amorphous Al2O3 with 7.2 OH per nm², reaction [C6H5N]H* + Hf(NMe2)4 → [C6H5N]Hf(NMe2)3* + HNMe2 (Hf(NMe2)4 = tetrakis(dimethylamido)hafnium) at a full inhibitor layer of aniline (bound by aniline + OH* → C6H6N* + H2O; 4.5 per nm²), less one molecule per cell,, 1.11 nm² cell, gas at 10 Pa | transition-state theory on r2SCAN+rVV10 (remark: not checked against measurements; one patch of a glass that a learned potential made; the slab has a lower form; with estimated vibrations) | Arrhenius Ea of the reaction from the adsorbed state at 250 °C 1.79 eV | log10(A / s⁻¹) for the reaction from the adsorbed state at 250 °C 8.9 | log k (base 10, k in s⁻¹) for the surface reaction from the adsorbed state at 250 °C -8.3 | log10(k_−1/s⁻¹) for the reverse step at 250 °C 8.5 | log10 γ (γ = reaction probability per collision) at 250 °C -21.2
a-SiO2 with a surface OH coverage of 4.1 per nm², reaction Ru(tmm)(CO)3 → Ru(tmm)(CO)2* + CO (Ru(tmm)(CO)3 = tricarbonyl(trimethylenemethane)ruthenium) at a full inhibitor layer of (dimethylamino)trimethylsilane (bound by SiMe3(NMe2) + H* → SiC3H9* + C2H7N; 2.8 per nm²), less one molecule per cell,, 1.45 nm² supercell, gas pressure 10 Pa | transition-state theory on r2SCAN+rVV10 (remark: not checked against measurements; one patch of a glass that a learned potential made; the slab has a lower form; with estimated vibrations) | Arrhenius Ea of the reaction from the adsorbed state at 250 °C 1.88 eV | log10(A / s⁻¹) for the reaction from the adsorbed state at 250 °C 11.9 | log k (base 10, k in s⁻¹) for the surface reaction from the adsorbed state at 250 °C -6.2 | log10(k_−1/s⁻¹) for the reverse step at 250 °C 8.7 | Ea,des of the gaseous product at 250 °C (Arrhenius) 0.24 eV | log₁₀ of the Arrhenius prefactor for desorption of the gaseous reaction product, in s⁻¹, at 250 °C 15.1
pristine (100) surface of TiN, reaction Ru(tmm)(CO)3 → Ru(tmm)(CO)2* + CO* (Ru(tmm)(CO)3 = tricarbonyl(trimethylenemethane)ruthenium) at a full inhibitor layer of pyridine (bound by pyridine → C5H4N* + ½ H2; 4.5 per nm²), less one molecule per cell,, 1.78 nm² supercell, gas pressure 10 Pa | transition-state theory on r2SCAN+rVV10 (remark: not checked against measurements; with estimated vibrations) | Arrhenius Ea of the reaction from the adsorbed state at 250 °C 1.80 eV | log10(A / s⁻¹) for the reaction from the adsorbed state at 250 °C 11.3 | log k (base 10, k in s⁻¹) for the surface reaction from the adsorbed state at 250 °C -6.0 | log10(k_−1/s⁻¹) for the reverse step at 250 °C 0.6 | log10 of the site-normalized forward reaction rate in s⁻¹ at 250 °C, treating the reaction as irreversible -15.9
β-Si3N4(0001) with 6.0 OH and 6.0 NH per nm², carrying the product of O-H* + MoCl5 → O-MoCl4* + HCl, reaction MoCl4* + H2 → MoHCl3* + HCl, 1.50 nm² supercell, gas pressure 10 Pa | transition-state theory on rev-vdW-DF2//r2SCAN+rVV10 (remark: not checked against measurements; the precursor's own reaction is doubtful; the slab has a lower form) | Arrhenius Ea of the reaction from the adsorbed state at 250 °C 0.99 eV | log k (base 10, k in s⁻¹) for the surface reaction from the adsorbed state at 250 °C -1.0 | log10(k_−1/s⁻¹) for the reverse step at 250 °C 8.9 | Ea,des of the gaseous product at 250 °C (Arrhenius) 0.24 eV | log10 of the desorption rate constant of the gaseous product in s⁻¹ at 250 °C 12.7 | log10 γ (γ = reaction probability per collision) at 250 °C -13.1
bare Ru(0001), reaction TiBr4 → TiBr3* + Br*, 1.01 nm² cell, gas at 10 Pa | transition-state theory on rev-vdW-DF2//r2SCAN+rVV10 (remark: this method missed its lab check on sticking probabilities; a higher saddle may lie on the way; other bonds change too; the adsorbed molecule has a nearly broken bond) | Arrhenius Ea of the reaction from the adsorbed state at 250 °C 0.07 eV | log k (base 10, k in s⁻¹) for the surface reaction from the adsorbed state at 250 °C 12.0 | log10 of the site-normalized forward reaction rate in s⁻¹ at 250 °C, treating the reaction as irreversible 4.1
bare Cu(111), reaction HfCl4 → HfCl3* + Cl* at a full inhibitor layer of acetylacetone (enol) (bound by Hacac → C5H7O2* + ½ H2; 2.7 per nm²), 1.48 nm² cell, gas at 10 Pa | transition-state theory on optB88-vdW//r2SCAN+rVV10 (remark: not checked against measurements; the inhibitors move aside, over an unknown barrier; with estimated vibrations) | Arrhenius Ea of the reaction from the adsorbed state at 250 °C 0.27 eV | log k (base 10, k in s⁻¹) for the surface reaction from the adsorbed state at 250 °C 10.5 | log10(k_−1/s⁻¹) for the reverse step at 250 °C 4.4 | log10 γ (γ = reaction probability per collision) at 250 °C 0.0
a-HfO2 with a surface OH coverage of 6.7 per nm², reaction butanal → C4H7O* + H* (as an enolate), 1.19 nm² supercell, gas pressure 10 Pa | transition-state theory on ωB97M-V//r2SCAN+rVV10 (remark: r2SCAN+rVV10 missed its lab check on sticking probabilities; one patch of a glass that a learned potential made) | Arrhenius Ea of the reaction from the adsorbed state at 250 °C 1.08 eV | log k (base 10, k in s⁻¹) for the surface reaction from the adsorbed state at 250 °C 2.1 | log10(k_−1/s⁻¹) for the reverse step at 250 °C 5.8 | log10 of the site-normalized forward reaction rate in s⁻¹ at 250 °C, treating the reaction as irreversible 0.0
bare tungsten(110), reaction Ta(NMe2)5 → Ta(NMe2)4* + NMe2* (Ta(NMe2)5 = pentakis(dimethylamido)tantalum) at a full inhibitor layer of butanethiol (bound by BuSH → C4H9* + S* + ½ H2; 2.7 per nm²), 1.48 nm² supercell, gas pressure 10 Pa | transition-state theory on rev-vdW-DF2//r2SCAN+rVV10 (remark: not checked against measurements; an unconfirmed saddle; the inhibitors move aside, over an unknown barrier; with estimated vibrations) | Arrhenius Ea of the reaction from the adsorbed state at 250 °C 1.94 eV | log k (base 10, k in s⁻¹) for the surface reaction from the adsorbed state at 250 °C -9.1 | log10 of the site-normalized forward reaction rate in s⁻¹ at 250 °C, treating the reaction as irreversible -17.9